Computed values

We ran r²SCAN+U on Cu7Co17O32 [P-4m2] and found that its shear modulus is 89 GPa and its Young's modulus is 233 GPa. When Cs2NbVS5 [Cm] is calculated with r²SCAN, the shear modulus is 14 GPa and the Young's modulus is 35 GPa. We ran r²SCAN on Co2PtB [Cmcm] and found that its shear modulus is 68 GPa and its Young's modulus is 186 GPa. We ran r²SCAN on Sc16RuGa6Al9 [Fm-3m] and found that its shear modulus is 42 GPa and its Young's modulus is 108 GPa. We ran GGA-PBEsol on KSr5Ti4V2N12 [P4mm] and found that its shear modulus is 51 GPa and its Young's modulus is 135 GPa. We ran r²SCAN on MnV2O4 [I41/amd] and found that its shear modulus is 55 GPa and its Young's modulus is 150 GPa. When FeRu3 [Pm-3m] is calculated with r²SCAN, the shear modulus is 143 GPa and the Young's modulus is 362 GPa. We ran r²SCAN on RhSCl [P3m1] and found that its shear modulus is 16 GPa and its Young's modulus is 40 GPa.